Computed values

| crystal | theory | result |
|---|---|---|
| Sc₄C₃(110) on a LaOF(100) substrate | r²SCAN+rVV10 with HSE06 band edges | valence band offset Ev(Sc₄C₃) − Ev(LaOF) 3.98 eV; conduction band offset Ec(Sc₄C₃) − Ec(LaOF) -1.44 eV |
| P4/nmm Ba2OTe(001) on Pnma Ca2GeO4(100) | r²SCAN+rVV10 with HSE06 band edges | valence band offset Ev(Ba₂OTe) − Ev(Ca₂GeO₄) 2.49 eV; conduction band offset Ec(Ba₂OTe) − Ec(Ca₂GeO₄) -0.55 eV |
| Mg₃NF₃(100) on a Cu₂O(110) substrate | r²SCAN+rVV10 with HSE06 band edges | valence band offset Ev(Mg₃NF₃) − Ev(Cu₂O) -1.32 eV; conduction band offset Ec(Mg₃NF₃) − Ec(Cu₂O) 2.21 eV |
| Lu₂Si₂O₇(110) on a MgBr₂(0001) substrate | r²SCAN+rVV10 with HSE06 band edges | valence band offset Ev(Lu₂Si₂O₇) − Ev(MgBr₂) 0.06 eV; conduction band offset Ec(Lu₂Si₂O₇) − Ec(MgBr₂) 1.33 eV |
| CuInS₂(110) on an AlP(110) substrate | r²SCAN+rVV10 | valence band offset Ev(CuInS₂) − Ev(AlP) 0.70 eV |
| GeSb₂Te₄(0001) on a HfS₂(0001) substrate | r²SCAN+rVV10 with HSE06 band edges | valence band offset Ev(GeSb₂Te₄) − Ev(HfS₂) 1.64 eV |
| BaSrTi₂O₆(100) [perovskite (110)] on a rhombohedral LaAlO₃(101̄4) substrate | r²SCAN+rVV10 with HSE06 band edges | valence band offset Ev(BaSrTi₂O₆) − Ev(LaAlO₃) 0.05 eV; conduction band offset Ec(BaSrTi₂O₆) − Ec(LaAlO₃) -1.89 eV |
| P2/c MgWO4(110) on I-42d CuBSe2(110) | r²SCAN+rVV10 with HSE06 band edges | valence band offset Ev(MgWO₄) − Ev(CuBSe₂) -3.53 eV; conduction band offset Ec(MgWO₄) − Ec(CuBSe₂) -1.06 eV |